At the r2SCAN+rVV10 level, a (001) slab of monoclinic CrZrTe<sub>4</sub> (P2/m, #10) shows a work function of 5.44 eV.

According to r2SCAN+rVV10, the (120) surface of LaGaTe2 (Pmc21) has a work function of 4.66 eV.

According to DFT-r2SCAN, a (132) slab of orthorhombic Mg<sub>5</sub>NbRh<sub>6</sub> (Cmmm, #65) has a work function of 4.26 eV.

According to DFT-r2SCAN, a (103) slab of orthorhombic CaPtGe<sub>2</sub> (Immm, #71) has a work function of 3.72 eV.

At the DFT-r2SCAN level, a (100) slab of tetragonal ScMnPt<sub>2</sub> (I4/mmm, #139) shows a work function of 4.09 eV.

According to DFT-r2SCAN, a (201) slab of tetragonal Zr<sub>3</sub>Ga<sub>2</sub> (P4/mbm, #127) has a work function of 4.21 eV.

In the lab, Sn (I41/amd) shows a work function of 4.43 eV (contact potential difference). According to DFT-r2SCAN, a (111) slab of cubic Sn (Fm-3m, #225) has a work function of 4.10 eV.

According to DFT-r2SCAN, a (20-21) slab of hexagonal HfCuGe (P-62m, #189) has a work function of 4.14 eV.

According to DFT-r2SCAN, a (10-12) slab of hexagonal Zr<sub>2</sub>Fe<sub>3</sub>Ge (P6<sub>3</sub>/mmc, #194) has a work function of 3.41 eV.

At the DFT-r2SCAN level, a (001) slab of monoclinic FePtSb<sub>4</sub> (P2<sub>1</sub>/c, #14) shows a work function of 4.83 eV.

At the DFT-r2SCAN level, a (21-30) slab of aurihydrargyrumite (Au<sub>6</sub>Hg<sub>5</sub>) shows a work function of 4.71 eV.

At the DFT-r2SCAN level, the (011) surface of SrPtZn (Cmcm) shows a work function of 2.88 eV.

According to r2SCAN+rVV10, a (100) slab of monoclinic Sr<sub>2</sub>Rh<sub>2</sub>Ga (C2/c, #15) has a work function of 2.90 eV.

According to DFT-r2SCAN, a (11-21) slab of hexagonal CaPd<sub>5</sub> (P6/mmm, #191) has a work function of 4.47 eV.

According to DFT (LDA), a (20-1) slab of monoclinic WGeAs (C2/m, #12) has a work function of 4.90 eV.

According to DFT-r2SCAN, a (100) slab of tetragonal Lu<sub>4</sub>GeSe<sub>3</sub> (I4/mmm, #139) has a work function of 2.85 eV.

According to r2SCAN+rVV10, a (01-13) slab of trigonal Sc<sub>3</sub>C (P-3m1, #164) has a work function of 3.14 eV.

According to DFT-r2SCAN, a (210) slab of cubic MnCo (Pm-3m, #221) has a work function of 4.04 eV.

At the DFT-r2SCAN level, the (20-1) surface of Sc5O7 (C2/m) shows a work function of 2.99 eV.

At the r2SCAN+rVV10 level, the (001) surface of Nb2Te (P4/nmm) shows a work function of 3.92 eV.

At the DFT-r2SCAN level, a (10-10) slab of hexagonal Re<sub>3</sub>Co (P6<sub>3</sub>/mmc, #194) shows a work function of 4.83 eV.

According to r2SCAN+rVV10, a (201) slab of tetragonal Pd<sub>4</sub>Se (P-42<sub>1</sub>c, #114) has a work function of 4.91 eV.

According to DFT-r2SCAN, the (210) surface of AgCdSb (F-43m) has a work function of 4.47 eV.

At the DFT-r2SCAN level, a (311) slab of C15 ZrCo<sub>2</sub> shows a work function of 4.07 eV.

According to DFT-r2SCAN, a (001) slab of tetragonal MgNiIn<sub>4</sub> (I4/mcm, #140) (no spin) has a work function of 3.69 eV.

At the r2SCAN+rVV10 level, a (010) slab of orthorhombic Sr<sub>3</sub>Zn<sub>4</sub>Ge<sub>4</sub> (Immm, #71) shows a work function of 3.74 eV.

According to DFT-r2SCAN, a (100) slab of tetragonal Ti<sub>2</sub>CO (I4<sub>1</sub>/amd, #141) has a work function of 2.74 eV.

According to DFT-r2SCAN, a (110) slab of monoclinic Mg<sub>3</sub>AuGa<sub>3</sub> (C2/m, #12) has a work function of 3.57 eV.

According to DFT-r2SCAN, a (11-20) slab of rhombohedral FeGa (R-3m, #166) has a work function of 4.61 eV.

According to DFT-r2SCAN, a (001) slab of orthorhombic Ag<sub>3</sub>Al (Pmmn, #59) has a work function of 4.37 eV.

According to DFT-r2SCAN, a (112) slab of tetragonal Fe<sub>5</sub>Co<sub>4</sub> (I4/mmm, #139) has a work function of 4.61 eV.

At the DFT-r2SCAN level, a (203) slab of orthorhombic CaZr<sub>2</sub>N<sub>3</sub> (Pnma, #62) shows a work function of 1.92 eV.